DFT results

TaIr (space group No. 65), constrained to the VIr lattice by r2SCAN => average DOS within approximately ±0.2 eV of the Fermi level 0.641 states/eV per atom, average vF 3.954 10⁵ m/s
InAl4N2As3 (space group No. 160) by PBEsol => average DOS within approximately ±0.2 eV of the Fermi level 0.094 states/eV per atom
ordered Sn0.1Si0.9 (space group No. 160), constrained to the GeSi9 lattice by PBEsol => average DOS within approximately ±0.2 eV of the Fermi level 0.097 states/eV per atom
CaCuRuGe2 (space group No. 119) by r²SCAN+rVV10 => average DOS within approximately ±0.2 eV of the Fermi level 0.546 states/eV per atom
TiAu3 (space group No. 139) by rMS-RPBEl => average DOS within approximately ±0.2 eV of the Fermi level 0.728 states/eV per atom, average vF 3.743 10⁵ m/s
Ta6O (space group No. 12) by r²SCAN+SOC => average DOS within approximately ±0.2 eV of the Fermi level 0.499 states/eV per atom
CoAl5 (space group No. 123) by rMS-RPBEl => average DOS within approximately ±0.2 eV of the Fermi level 0.396 states/eV per atom
TiTaInC (space group No. 187) by r2SCAN => average DOS within approximately ±0.2 eV of the Fermi level 0.323 states/eV per atom
Sn2S (space group No. 194) by mBEEF => average DOS within approximately ±0.2 eV of the Fermi level 0.367 states/eV per atom
NbNi5 (space group No. 216) by r2SCAN => average DOS within approximately ±0.2 eV of the Fermi level 0.717 states/eV per atom
HfNi4Al3 (space group No. 123) by HSE06 => average DOS within approximately ±0.2 eV of the Fermi level 0.329 states/eV per atom
Ta2Zr2VN5 (space group No. 187) by LDA => average DOS within approximately ±0.2 eV of the Fermi level 0.414 states/eV per atom
WSTe (space group No. 164) by LDA => average DOS within approximately ±0.2 eV of the Fermi level 0.326 states/eV per atom
NbMo4Si (space group No. 38), +1% uniaxial deformation along [001] by PBEsol => average DOS within approximately ±0.2 eV of the Fermi level 0.811 states/eV per atom, energy relative to the unstrained structure 1.010 meV/atom, uniaxial stress (tension positive) 2.193 GPa
Mg3La3Zn2Al (space group No. 189) by LDA => average DOS within approximately ±0.2 eV of the Fermi level 0.806 states/eV per atom
Ta2Ge (space group I4/mcm) by rMS-RPBEl => average DOS within approximately ±0.2 eV of the Fermi level 0.574 states/eV per atom
AgPdZn2 (space group P4/mmm) by rSCAN => average DOS within approximately ±0.2 eV of the Fermi level 0.313 states/eV per atom
D022 NbPd3 (space group I4/mmm) by optB86b-vdW => average DOS within approximately ±0.2 eV of the Fermi level 0.488 states/eV per atom, average vF 4.487 10⁵ m/s
Ti2Cu3 (space group C2/m) by WC => average DOS within approximately ±0.2 eV of the Fermi level 0.750 states/eV per atom
CaYGe2 (space group No. 38), constrained to the CaYSi2 lattice by BEEF-vdW => average DOS within approximately ±0.2 eV of the Fermi level 0.539 states/eV per atom, average vF 3.701 10⁵ m/s
BaZn2Si (space group R-3m), on the lattice of BaCu2Si by r2SCAN => average DOS within approximately ±0.2 eV of the Fermi level 0.522 states/eV per atom, average vF 5.310 10⁵ m/s, unscreened plasma energy averaged over polarisation directions 4.898 eV, intraband plasma frequency ωp (E ∥ ab) 5.083 eV, Drude plasma frequency for light polarized along c 4.505 eV, direction-averaged ρλ 13.28 10⁻¹⁶ Ω m²
Ag5AuCu2 (space group I4/mmm) by r²SCAN+SOC => average DOS within approximately ±0.2 eV of the Fermi level 0.264 states/eV per atom
SnGe2C (space group No. 160), under 4 GPa pressure by r2SCAN => average DOS within approximately ±0.2 eV of the Fermi level 0.036 states/eV per atom
TiW2Co (space group No. 44) by PBEsol => average DOS within approximately ±0.2 eV of the Fermi level 1.010 states/eV per atom, average vF 2.759 10⁵ m/s, spin polarization near EF -6.56 %, arithmetic mean of the Voigt and Reuss shear moduli 75.32 GPa, Young's modulus (Voigt–Reuss–Hill average) 203.7 GPa, maximum atom-resolved spin moment 1.063 μ_B
W2AlC (space group No. 194), (10-10) plane strained biaxially by -2.25% by mBEEF => average DOS within approximately ±0.2 eV of the Fermi level 0.524 states/eV per atom, energy relative to the unstrained structure 18.45 meV/atom, mean in-plane normal stress in the tension-positive convention -10.39 GPa
Ca3InO (space group No. 221) by HSE06 => average DOS within approximately ±0.2 eV of the Fermi level 0.509 states/eV per atom
Ti2PtPdGa2 (space group No. 187) by PBEsol => average DOS within approximately ±0.2 eV of the Fermi level 0.623 states/eV per atom, unscreened plasma energy averaged over polarisation directions 5.155 eV, intraband plasma frequency ωp (E ∥ ab) 3.538 eV, Drude plasma frequency for light polarized along c 7.396 eV, direction-averaged ρλ 9.548 10⁻¹⁶ Ω m², in-plane ρλ product 18.72 10⁻¹⁶ Ω m²
Heusler MnIr2Al by r2SCAN => average DOS within approximately ±0.2 eV of the Fermi level 0.562 states/eV per atom, average vF 3.367 10⁵ m/s, spin polarization near EF 88.16 %, maximum atom-resolved spin moment 3.704 μ_B
BaCa4Cd (space group No. 123), (001) plane strained biaxially by -3% by r²SCAN+D3(BJ)+SOC => average DOS within approximately ±0.2 eV of the Fermi level 1.207 states/eV per atom, mean in-plane normal stress in the tension-positive convention -0.492 GPa
CaY2P (space group R-3m) by PBEsol => average DOS within approximately ±0.2 eV of the Fermi level 1.093 states/eV per atom, average vF 2.118 10⁵ m/s, arithmetic mean of the Voigt and Reuss shear moduli 18.14 GPa, Young's modulus (Voigt–Reuss–Hill average) 46.79 GPa, C11 74.51 GPa, C12 18.59 GPa
Mo2BGa (space group No. 194) by SG4 => average DOS within approximately ±0.2 eV of the Fermi level 0.539 states/eV per atom
MoCo3 (space group No. 139) by LDA => average DOS within approximately ±0.2 eV of the Fermi level 1.156 states/eV per atom, average vF 2.250 10⁵ m/s, spin polarization near EF -10.00 %, maximum atom-resolved spin moment 0.740 μ_B